DFT results

[HSE06 ΔSCF on r²SCAN+rVV10 geometries] HfO2(001) (monoclinic, clean surface), surface Hf atom (bonded to 6 O, and to Cl of the adsorbate; 1.2 Å below the adsorbate-free surface's top heavy atom) beside intact adsorbed BCl3, coverage 0.95 × 10¹⁴ cm⁻² (remark: its lab check passed, but had no case like this; the surface is metastable, as it has a lower form; its calibration, in a metal, may not carry over; at best metastable, as a reacted form is lower; a bond of the surface opens; less sure for a transition metal in a compound): core-level Hf 4f7/2 binding energy (from the vacuum level of the adsorbate-free surface, calibrated to one measured line) = 22.40 eV
[PBEsol on r²SCAN geometries] MoN in Pnma, Os on N's site, rich limits set by the pure elements or spontaneous vacancies, ignoring other compounds (remark: not checked against measurements; the perfect host can distort, which makes this less sure): solution energy (Mo-rich, Os from bulk Os) = 7.07 eV, solution energy (N-rich, Os from bulk Os) = 8.15 eV
[r²SCAN+rVV10] polar orthorhombic Hf0.25Zr0.75O2 (space group 29) with cation-site Ca at 3.12% and compensating O vacancies on 1.56% of the O sublattice, zero external stress, single Zr24Hf7CaO63 SQS cell, concerted ferroelectric switching via tetragonal geometry: volume per cation site (at the transition state) = 33.90 Å³, calculated band gap (at the transition state) = 4.28 eV
[GGA-PBEsol] amorphous InGaZnO4 slab bearing 6.9 OH per square nanometer of surface, band of the torsion of CH3 bonded to C (mixed with the skeletal bend at N bonded to two C and Si; one mode per cell) at the reacting site before the step O-SiH2(NEt2)* + H2O → O-SiH2(OH)* + HNEt2 (earlier: SiH2(NEt2)2 binds at O-H and loses NEt2 as HNEt2), cell covering 1.2 square nanometres (remark: not checked against measurements; one small patch, and a learned potential made the glass; rough, from few k-points): infrared intensity (per cell, summed over both in-plane directions) = 7.9 km/mol
[GGA-PBEsol] O diffusion along the Σ5 (001) twist grain boundary in bcc Mo (remark: the same calculation in r2SCAN missed its lab check): energy of the substitutional O above the most stable state of O there = 1.17 eV, energy of the interstitial O above the most stable state of O there = 0.00 eV
[r²SCAN] boron nitride (BN) in F-43m, migration of the Be_B–v_B pair, path: the lowest for long-range travel, charge -4 (remark: the pair may not be bound; not checked against measurements): migration barrier = 3.51 eV, migration volume (positive if pressure raises the barrier) = 0.9 Å³, slope of the migration barrier with tensile biaxial strain in the (001) plane (minimum over orientations) = -145 meV/%, slope of the migration barrier with tensile biaxial strain in the (001) plane (maximum over orientations) = 124 meV/%, slope of the migration barrier with tensile strain under uniaxial stress along [110] (minimum over orientations) = -99 meV/%, slope of the migration barrier with tensile strain under uniaxial stress along [110] (maximum over orientations) = 71 meV/%
[PBEsol on HSE06 geometries] zircon-type hafnium silicate, Mn dopant on a Hf site, charge -1, spin 2, about C2v symmetry, nucleus: Si with 4 O at 1.63 to 1.64 Å, 3.62 Å from the atom with the most spin, mean of 2 alike: net spin on the atom (in its Voronoi cell) = 0.005 electrons
[transition-state theory on HSE06-D3(BJ)//r²SCAN+rVV10] amorphous Al2O3 slab carrying 7.2 F atoms per nm² of surface, etch step HBr(g) → Br (on 1 Al) + H (on 1 O), with the surface's O-Al and O-Al parted (HBr splitting its H-Br bond, starting over Al and O), computational cell spanning 1.11 nm² in the surface plane (remark: not checked against measurements; a lower path may exist; a surface atom is also pulled from its site; one patch of a glass that a learned potential made; the surface is metastable, as it has a lower form): log10 of the rate of crossing the barrier in s⁻¹ (from the gas at 1 Torr, per free site, 600 °C) = 4.3, log10 of the rate constant of crossing the barrier in s⁻¹ (from the adsorbed state, 25 °C) = 6.4, log10 of the rate constant of crossing the barrier in s⁻¹ (from the adsorbed state, 250 °C) = 9.3, log10 of the rate constant of crossing the barrier in s⁻¹ (from the adsorbed state, 600 °C) = 10.8
[ωB97M-V/C-PCM//B3LYP-D4] aqueous oxidation of the Si-Si bond of SiH(OH)-SiH2 in the ring SiH(OH)(SiH2)5 (a cluster model of amorphous silicon) by H2O2, extra explicit H2O: 3, etchant: 1 mol/L, reaction type: multistep oxidation (remark: this method missed its lab check): Gibbs energy of the reactant complex relative to the separated reactants (25 °C) = 21.4 kJ/mol, Gibbs energy of the first transition state relative to the separated reactants (Si-O forms and 3 H transfers, 25 °C) = 96.0 kJ/mol, Gibbs energy of the intermediate relative to the separated reactants (adduct, 25 °C) = 70.2 kJ/mol, Gibbs energy of the second transition state relative to the separated reactants (Si-O forms, Si-Si breaks, O-O breaks and 2 H transfers, 25 °C) = 86.2 kJ/mol, Gibbs energy of the product complex relative to the separated reactants (25 °C) = -500.1 kJ/mol
[r²SCAN] zinc-blende GaP in F-43m, Os on Ga's site, net spin 0 μB at charge +1 and 1 μB at charge 0 (remark: such values missed their lab check): relaxation energy (charge +1, from the geometry of charge 0) = 0.17 eV, Huang Rhys factor (charge +1, from the geometry of charge 0) = 8.8, effective phonon energy (charge +1, along the +1/0 configuration coordinate) = 18 meV, relaxation energy (charge 0, from the geometry of charge +1) = 0.17 eV, Huang Rhys factor (charge 0, from the geometry of charge +1) = 8.7, effective phonon energy (charge 0, along the +1/0 configuration coordinate) = 18 meV
[r²SCAN+rVV10//rev-vdW-DF2] the reaction CH3CHCH2* → CH2CHCH2* + H* on Al/Rh-terminated RhAl(110) precovered with 5.9 Al(CH3) per nm², 1.01 nm² cell (remark: the same calculation in rev-vdW-DF2 missed its lab check on clean surfaces' barriers; the layer rearranges into a higher form than its reference, and a lower one may exist): activation barrier from the adsorbed reactant = 2.53 eV, energy of the transition state relative to the gas-phase reactant = 2.31 eV
[ωB97X-D3(BJ)] the transition state of the gas-phase ligand exchange Ti(CH3)CpCl2 + Al(CH3)3 → Ti(CH3)2CpCl + Al(CH3)2Cl, singlet path, step 1 of 2: magnitude of the imaginary frequency = 83 cm-1, total Hirshfeld charge on the first reactant's atoms = 0.22 e
[ωB97M-V/SMD//B3LYP-D4] the aqueous cleavage of the Sn-O bond of Sn(OH)3-OIn(OH)2(H2O) (a cluster model of an oxide of In, Ga, Zn or Sn, such as IGZO or ITO) by H3PO4, 3 further explicit waters, etchant at 1 mol/L, a path on which the metal first binds the new group (remark: this method missed its lab check; includes the metal's uptake of water; the metal may hold too few waters; forms with a further bridge, which can be much lower, were left out): Gibbs energy of the first transition state relative to the separated reactants (Sn-O forms, 25 °C) = -88.2 kJ/mol, Gibbs energy of the first intermediate relative to the separated reactants (with the bond whole and a new group other than water on the metal, 25 °C) = -145.8 kJ/mol, Gibbs energy of the second intermediate relative to the separated reactants (with the bond whole and a new group other than water on the metal, 25 °C) = -106.0 kJ/mol, Gibbs energy of the third transition state relative to the separated reactants (Sn-O breaks, 25 °C) = -91.8 kJ/mol, Gibbs energy of the product complex relative to the separated reactants (25 °C) = -105.6 kJ/mol
[GGA-PBEsol] Cu diffusion along the coincidence interface of Ru(0001) with Ti(0001), 16:13 interface supercell, azimuthal rotation 13.9°, misfit strain of 2.2% and 2.2% taken up by Ti (remark: the same calculation in r2SCAN missed its lab check; an idealized interface; metastable, as the host can rebuild around the defect): migration barrier of the Cu interstitial or interstitialcy (along [2-1-10]) = 1.49 eV, migration barrier of the Cu interstitial or interstitialcy (along [01-10]) = 1.49 eV
[r²SCAN] bixbyite indium oxide in Ia-3, defect pair of a N dopant on an O site and a Si dopant on an In site, charge +4, C1 symmetry, local vibrational mode: the 6th highest of 6 found about its light atoms (remark: its lab check passed, but had no case like this; the defect has a further local mode, which wasn't calculated; may lie within the host's longitudinal optical band): harmonic wavenumber = 665 cm-1, harmonic wavenumber (³⁰Si in place of ²⁸Si at the defect's Si) = 661 cm-1, harmonic wavenumber (¹⁵N in place of ¹⁴N at the defect's N) = 659 cm-1, harmonic wavenumber (¹⁸O in place of ¹⁶O at an O 1.49 Å from the defect's N) = 658 cm-1
[HSE06 ΔSCF] Hf0.5Zr0.5O2 (orthorhombic, (100) orientation) on Al2O3 (amorphous), O atom (bonded to 3 Al at 1.81 to 1.83 Å; 2.6 Å from the defect's centre; 2.3 Å into the amorphous Al2O3 from the interface) at an O vacancy (charge +2; at the interface) in a stack (remark: atoms' shifts narrowly missed their lab check; one small model of the interface; the alloy is an ordered stand-in): core-level O 1s binding-energy shift (relative to the same atom without the defect) = 0.84 eV